Calculated properties

* [SbF6]⁻ anion in water, octahedral, singlet: B3LYP-D4/C-PCM with no outer waters E_ZPE 32.1 kJ mol⁻¹, harmonic Sb–ligand symmetric stretching frequency 586 cm^-1, coordination number of antimony 6
* clean tungsten (110) surface, dicarbonyl(methylcyclopentadienyl)(nitrosyl)molybdenum adsorbed on a full inhibitor layer of aniline (bound by aniline → C6H6N* + ½ H2; 2.0 per nm²), 1.48 nm² cell, gas at 10 Pa: transition-state theory on rev-vdW-DF2//r2SCAN+rVV10 (remark: not checked against measurements; with estimated vibrations) log₁₀ of the equilibrium fractional surface coverage of the undissociated molecule at 250 °C, reactions excluded 0.0
* 4H-silicon carbide, substitutional B impurity at the C site next to interstitial O, 4H polytype, charge +2, spin 1/2, on the quasi-cubic site of C, about Cs symmetry, nucleus: Si with 4 C at 1.85 to 1.89 Å, 4.46 Å from the atom with the most spin, mean of 2 alike: HSE06 hybrid DFT Voronoi atomic spin population ρ 0.010 electrons, spin-up minus spin-down s occupation in the atom's PAW sphere 0.001 electrons, Np↑ − Np↓ in the atom's PAW sphere 0.005 electrons, d contribution to the site's PAW-sphere spin magnetisation 0.003 electrons
* cyclo[CH(SiCl3)CHCHCHCH]* → Cp(ads) + SiCl3* on the Ni/Si-terminated (111) surface of NiSi: optB88-vdW//rev-vdW-DF2 (remark: the same calculation in rev-vdW-DF2 missed its lab check) energy barrier for the surface reaction from the adsorbed initial state 1.28 eV, saddle-point energy with respect to the gaseous reactant -0.62 eV
* Si(OH)3-OSi(OH)3 cluster model of SiO2 at the second transition state of Si–O cleavage by F⁻(aq), no further explicit waters, etchant at 1 mol/L, associative path; at this point: Si-O breaks: ωB97M-V/SMD//B3LYP-D4 Wiberg bond index (WBI) for the Si-O bond to the departing group 0.17, IAO charge on the central Si atom 1.96 e, IAO charge q(O) of the leaving atom -1.12 e
* gaseous NiCl2(PMe3)2: ωB97M-V//PBE0-D3(BJ) (remark: a ground state's spin is unsure) ground-state spin multiplicity (2S+1) 1
* gas-phase reaction Hf(CF3)(NMe2)3 → Hf(NMe2)3 + CF3: r2SCAN-D4//PBE0-D3(BJ) (remark: not checked against measurements) BDE_298 333.6 kJ mol⁻¹
* an isolated pair of neutral Al and Ag atoms, lowest electronic state found, relative to the separate atoms: scalar-relativistic Hartree-Fock (remark: not checked against measurements) interaction potential at an internuclear distance of 0.2 Å 10970.0 eV, interaction potential at an internuclear distance of 0.25 Å 6734.3 eV, interaction potential at an internuclear distance of 0.3 Å 4442.0 eV, interaction potential at an internuclear distance of 0.35 Å 3102.2 eV, interaction potential at an internuclear distance of 0.4 Å 2208.6 eV, interaction potential at an internuclear distance of 0.45 Å 1584.6 eV
* amorphous InGaZnO4 of low density (5.53 g/cm³), O atom (bonded to 2 Ga and 1 Zn; 3.40 Å from the defect) at interstitial H (charge -1; as a hydroxyl; nearest metals In at 2.5 Å, In at 2.7 Å, Ga at 2.9 Å, In at 3.0 Å and Ga at 3.0 Å): LAK on r2SCAN geometries (remark: such values missed their lab check; a learned potential made the glass; it may ionize in a larger cell; metals trap two of the electrons, and in HSE06 such forms are almost never as stable as charge +1) nuclear quadrupole coupling constant C_Q of ¹⁷O 4.69 MHz
* amorphous oxide with a metal composition of In:Ga:Zn = 1:2:1, O atom (bonded to 2 In and 2 Ga; 2.92 Å from the defect) at an O vacancy holding one H (charge -1; as H on metal; the missing O was bonded to 3 Ga; nearest metals Ga at 1.4 Å, Zn at 2.0 Å, Ga at 2.3 Å, Zn at 3.0 Å and Ga at 3.2 Å): r2SCAN meta-GGA (remark: not checked against measurements; a learned potential made the glass; metals trap two of the electrons, and in HSE06 such forms are almost never as stable as charge +1; without the cell's charged background, about 0.2 eV higher per unit of positive charge; with the core hole its sign may differ) initial-state ΔBE(O 1s) vs. the O mean in the defect-free film 0.33 eV, initial-state chemical shift of the O 1s XPS binding energy from the same atom's defect-free value -0.27 eV
* bare Mo(110) versus α-cristobalite SiO2(101) with 4.9 single silanols per nm², initial uptake of MoCl5 with no inhibitor, precursor at 10 Pa: transition-state theory on rev-vdW-DF2//r2SCAN+rVV10 (no better than guessing on published processes) (remark: this method missed its lab check on sticking probabilities; first steps on ideal surfaces, not a film's selectivity; this approach missed its lab check on selectivity; uptake on Mo(110) may be too high; uptake on hydroxylated cristobalite may be too high) log10 of the uptake rate on Mo(110) over that on hydroxylated cristobalite (250 °C) 0.0, log10 of the uptake rate on Mo(110) over that on hydroxylated cristobalite (400 °C) 0.2, log10 of the uptake rate on Mo(110) over that on hydroxylated cristobalite (550 °C) 0.8
* α-cristobalite SiO2(101) with 4.9 single Si-OH groups per nm², reaction O-SiMe3* + InMe3 → O-InMe2* + SiMe4 (inhibitor's displacement; following O-H* + SiMe3(NMe2) → O-SiMe3* + HNMe2; the grafted Si is bonded to one O of the surface), 1.63 nm² cell: r2SCAN+rVV10 (remark: not checked against measurements) surface reaction barrier from the adsorbed reactant, E_act 2.16 eV, energy of the transition state above the separated reactants 1.22 eV, reverse activation barrier measured from the adsorbed final state 2.00 eV, Ea,overall incl. desorption (largest energy increase from any state to a later one) 2.16 eV
* fragmentation of GaCl into gallium and chlorine atoms in the vapor phase: ωB97M-V//ωB97X-D3(BJ) (remark: not checked against measurements) bond dissociation energy at 0 K 4.75 eV
* amorphous-phase In2O3, In atom (bonded to 5 O; to 6 O without the defect; 2.65 Å from the defect) at an O vacancy holding one H (charge +1; as H on metal; the missing O was bonded to 3 In; nearest metals In at 2.3 Å, In at 2.7 Å, In at 2.8 Å, In at 2.8 Å and In at 3.6 Å): LAK on r2SCAN geometries (remark: such values missed their lab check, which had only other elements; a learned potential made the glass) ¹¹⁵In nuclear quadrupole coupling constant (C_Q) 295 MHz
* surface reaction CH3NCH(ads) + O(ads) → CH3NC(ads) + OH(ads) on Mo(321): harmonic transition-state theory on r2SCAN+rVV10//rev-vdW-DF2 (remark: the same calculation in rev-vdW-DF2 missed its lab check on barriers) lg(kf/s⁻¹) at 200 °C, site-normalised, unit coverages -1.6, lg(kf/s⁻¹) at 300 °C, site-normalised, unit coverages 0.9, lg(kf/s⁻¹) at 400 °C, site-normalised, unit coverages 2.7, log10 of the site-normalized backward rate constant in s⁻¹ at unit coverages, 300 °C 3.7
* AlMe2Cl adsorbed on TiN(111), with a full layer of O in the places of the next N, and H on one O in three, coverage 1.08 per nm², intact: rev-vdW-DF2 (remark: not checked against measurements; an idealized termination; counts from the monomer, though the vapour can be largely dimers) adsorption energy (negative if bound) -1.74 eV